In5P3Bi2 (space group I-4m2), Si substituting for In (site 3 of 3), 20% Si / r²SCAN / c-axis lattice parameter: 30.09 Å / average distance from the dopant site to its 4 nearest neighbors: 2.546 Å / lattice volume change on a per-atom basis: -4.845 %
TiGeSi (space group C2/c, No. 15) / SevenNet-0 (machine-learned potential) / atomic volume: 15.2 Å³ per atom
wurtzite InAs (space group P63mc), under -2% of biaxial strain in the (0001) plane / PBEsol / lattice parameter a: 4.213 Å / c-axis lattice parameter: 7.153 Å [experimental value: unstrained InAs (wurtzite, P63mc): a = 4.274 Å]
InGa$_2$Sb$_3$ (space group I$\bar{4}$m2, No. 119) / LDA (remark: doubtful) / isotropic shear modulus μ (Hill approximation): 26.03 GPa / Hill Young's modulus E$_H$: 66.96 GPa / single-crystal elastic constant C11: 88.05 GPa / single-crystal elastic constant C12: 28.68 GPa / single-crystal elastic constant C13: 39.32 GPa / single-crystal elastic constant C33: 78.80 GPa
SrCaTi$_2$O$_6$, (100) slab, about 8 Å thick, with S for the outermost O / PBE / IP: 7.00 eV
Pt$_3$NiSi$_4$ (space group Cmc2$_1$, No. 36) / r²SCAN / DOS near E$_F$ (about ±0.4 eV): 0.240 states/eV per atom
rock-salt PbSe (space group Fm-3m), (001) surface, 18.6 Å film / PBE / IP: 4.54 eV
CsCl-type RuAl, (110) surface, 12.6 Å film / WC / DOS near E$_F$ (about ±0.2 eV): 0.929 states/eV per atom
rocksalt GaN (space group Fm$\bar{3}$m, No. 225), (001) surface, 6.3 Å film / r²SCAN / IP: 4.72 eV [experimental value: GaN (P63mc): ionisation energy 7.5 eV (p-type; sum of electron affinity and band gap)]
Sc$_2$GaAlO$_6$ (space group R3, No. 146), neutral vacant aluminum site (Va$_\text{Al}$), 40-atom cell, from the pure elements / r²SCAN / E$_{form}$: 13.13 eV
WMo$_3$Se$_8$ (space group P$\bar{6}$m2, No. 187), neutral vacant selenium site (Va$_\text{Se}$) (site 4 of 4), 48-atom cell, from the pure elements / PBE+D3(BJ) / E$_{form}$: 3.17 eV
HfC, (001) film, about 12 Å thick, with V for the outermost Hf / PBEsol / mean nearest-neighbour distance: 2.108 Å / geometric thickness (center to center of the outermost atoms): 8.935 Å / shortest interatomic distance between a substituted site and the remainder of the film: 1.917 Å
HfSSe (space group P3m1, No. 156) / PBE+D3(BJ) / atomic volume: 22.9 Å³ per atom
TaMoS4 (space group P-6m2), Sb substituting for Ta, 25% Sb / PBE+D3(BJ) / lattice parameter a: 3.270 Å / c-axis lattice parameter: 12.02 Å / average distance from the dopant site to its 6 nearest neighbors: 2.599 Å / lattice volume change on a per-atom basis: 2.693 %
AsPTe$_3$ (space group C2/m, No. 12), two-dimensional structure, 1 layer / r²SCAN / IP: 4.61 eV
TiSi$_2$, (001) slab, about 11 Å thick, with Hf for the outermost Ti / SCAN / DOS near E$_F$ (about ±0.2 eV): 0.437 states/eV per atom
L12 Fe3Ni (space group Pm-3m), (111) surface, 6.0 Å film / EAM (force field) / surface energy γ: 1.62 J/m^2
MoCrB$_8$ (space group P$\bar{1}$, No. 2) / PW91 / calculated VBM–CBM gap: 0.00 eV
AuCu, (110) slab, about 10 Å thick, with Ga for the outermost Au / PBE / mean nearest-neighbour distance: 2.699 Å / geometric thickness (center to center of the outermost atoms): 8.025 Å / shortest interatomic distance between a substituted site and the remainder of the film: 2.721 Å
Ca$_3$SnSe$_4$ (space group Pmmm, No. 47), neutral tin on the selenium site (Sn$_\text{Se}$) (site 3 of 3), 32-atom cell / r²SCAN / mean radial displacement of the defect's first coordination shell (positive outward): 0.085 Å / greatest distance moved by any host atom: 0.137 Å
AlGa$_3$As$_2$P$_2$ (space group Cmm2, No. 35) / r2SCAN+D3(BJ) / mixing enthalpy with respect to P$\bar{4}$3m AlGa$_3$P$_4$ and P$\bar{4}$3m AlGa$_3$As$_4$: 6.823 meV/atom
Ge$_3$Sn (space group P$\bar{3}$m1, No. 164), (10$\bar{1}$0) surface, 7.2 Å film, hydrogen-capped / HSE06 / electron affinity χ: 3.50 eV
Si$_2$GeSn (space group P3m1, No. 156), bismuth-on-tin substitution (Bi$_\text{Sn}$) (next to 3 Ge and 1 Si), 12.5% Bi / r²SCAN / lattice parameter a: 4.088 Å / c-axis lattice parameter: 13.46 Å / average distance from the dopant site to its 4 nearest neighbors: 2.687 Å / lattice volume change on a per-atom basis: 0.720 %
TiNb$_2$TaSi$_4$ (space group Pmm2, No. 25), neutral titanium on the niobium site (Ti$_\text{Nb}$) (next to 6 Si and 4 Ti), 32-atom cell / PBEsol / mean radial displacement of the defect's first coordination shell (positive outward): -0.027 Å / greatest distance moved by any host atom: 0.080 Å